Simulation summary

## α-cristobalite SiO2(101) slab bearing 4.9 single silanols (≡Si-OH) per square nanometer of surface, band of the C-C stretch of CH bonded to two C and Hf (mixed with the bend of CH bonded to two C and Hf; C-C stretch of CH3 bonded to C; the higher in wavenumber of 2 such; one mode per cell) at the reacting site after the step O-H* + Hf(MeCp)2Me(OMe) → O-Hf(MeCp)Me(OMe)* + MeCpH, lateral cell size 1.6 nm²
rev-vdW-DF2 results
remark: not checked against measurements; the product may have lower forms
infrared intensity (per cell, field normal to the surface): 2.3 km/mol

## polar orthorhombic (Pca21) ZrO2, (011) film at +3% biaxial strain, uniform polarization reversal through the tetragonal structure
r²SCAN+rVV10 results
remark: the tetragonal structure is distorted
mean travel of the anions relative to the cations: 0.496 Å
effective charge of an anion over its travel: -1.92 e

## rhombohedral LaAlO3 (space group R-3c), Ni on Al's site, net spin 1 μB at charge 0 and 2 μB at charge -1
r2SCAN meta-GGA results
remark: from an extrapolated curve; such barriers missed their lab check, and real ones can be far lower
classical capture barrier from the configuration-coordinate curves (hole capture at charge -1): 0.03 eV

## tetragonal (P42/nmc) HfO2 with Nd on 6.25% of the cation sites and compensating vacancies on 1.56% of the O sites, clamped to the polar phase's (001) plane at -2% biaxial strain, in its own lowest orientation, one quasi-random Hf30Nd2O63 cell
DFT-LDA results
remark: not checked against measurements; the tetragonal cell is distorted, and is tetragonal only on average
shortest edge of the pseudocubic cell: 4.900 Å
middle edge of the pseudocubic cell: 5.101 Å
longest edge of the pseudocubic cell: 5.102 Å

## monoclinic HfO2 (space group #14), hydrogen-oxygen pair (H_i–O_i), N↑ − N↓ equivalent to 0 μB at q = +1 and 1 μB at q = 0, higher-lying local minimum at q = 0
DD-r²SCAN results
remark: a lower electronic state was found; one charge is never the lowest (negative U); such values missed their lab check
relaxation energy (charge +1, from the geometry of charge 0): 2.89 eV
Huang Rhys factor (charge +1, from the geometry of charge 0): 59
effective phonon energy (charge +1, along the +1/0 configuration coordinate): 47 meV
effective phonon energy (charge 0, along the +1/0 configuration coordinate): 33 meV

## clean InAs(110) slab, band of the In-Cl stretch of Cl bonded to In (one mode per cell) at the reacting site after the step MoO2Cl2 → MoO2Cl* + Cl*, lateral cell size 1.6 nm²
rev-vdW-DF2 results
remark: the product may have lower forms
mean length of the stretching bonds: 2.409 Å

## tellurobismuthite (Bi2Te3), lithium-for-bismuth substitution
r²SCAN+rVV10 with HSE06 band edges + a hydrogenic model with r²SCAN's band mass results
remark: spin-orbit coupling matters here, and is left out; this method missed its lab check
transition level above valence band (0/-1): 0.00 eV
transition level below conduction band (0/-1): 0.84 eV
transition level above valence band (-1/-2): 0.00 eV
transition level below conduction band (-1/-2): 0.84 eV

## a-InGaO (In:Ga = 1:5), In atom (bonded to 6 O; 3.67 Å from the defect) at interstitial H (charge +1; as a hydroxyl; nearest metals Ga at 2.4 Å, In at 2.6 Å, Ga at 2.7 Å, Ga at 2.9 Å and Ga at 3.0 Å)
LAK on r²SCAN geometries results
remark: such values missed their lab check, which had only other elements; a learned potential made the glass
quadrupole coupling C_Q of ¹¹⁵In: 245 MHz

## isopropyl-cation-forming dissociative ionization of gas-phase Hf(iPr)Cl3, e⁻ + Hf(iPr)Cl3 → HfCl3 + [CH(CH3)2]⁺ + 2 e⁻
CCSD(T)//ωB97X-D3(BJ) results
remark: not checked against measurements
thermochemical threshold energy at 0 K: 10.46 eV

## 3C-SiC (space group #216), sodium-for-carbon substitution, q = +2, S = 1/2, Na relaxed off-site, no electron-phonon scattering, defect density 1e20 cm⁻³
r²SCAN + T-matrix and Boltzmann transport results
remark: this method missed its lab check on dopants that give free carriers; the defect's scattering is probably a little low; leaves out scattering by the defect's spin or reorientation; rough, as an atom is too loosely held to be harmonic
mean phonon-defect scattering rate (2 THz): 1.3 ns⁻¹
mean phonon-defect scattering rate (3 THz): 24 ns⁻¹
mean phonon-defect scattering rate (4 THz): 68 ns⁻¹
mean phonon-defect scattering rate (6 THz): 150 ns⁻¹
mean phonon-defect scattering rate (8 THz): 150 ns⁻¹
mean phonon-defect scattering rate (12 THz): 140 ns⁻¹

## Pt(111)-(2×2) with 0.25 ML of O in fcc sites, O atom (in CO; bonded to C) of the adsorbed product of the step Ru(dmbd)(CO)3 → Ru(dmbd)(CO)2* + CO* (dmbd = 2,3-dimethylbutadiene), at a coverage of 0.94/nm²
RPBE ΔSCF on r²SCAN+rVV10 geometries results
remark: not checked against measurements; the program warned about the relaxation's electronic state; the product may have lower forms
core-level O 1s binding-energy shift (relative to O bonded to C in gaseous Ru(dmbd)(CO)3, after adding the adsorbate-free surface's work function): -0.68 eV

## OH/H-terminated Si(100)-(2×1) (one of each per dimer, all OH on the same side of the dimer row), C atom (in a molecule with no bond to the surface; bonded to 3 H and O) of intact adsorbed SiMe3(OMe), at a coverage of 0.85/nm²
r²SCAN on r²SCAN+rVV10 geometries results
remark: the surface is metastable, as it has a lower form
Bader charge of C (ground state): 0.54 e
Bader charge of C (with the core hole, counting its charge): -0.55 e
adsorbate's gain of Bader electrons with the core hole (which overstates the charge transfer): 0.07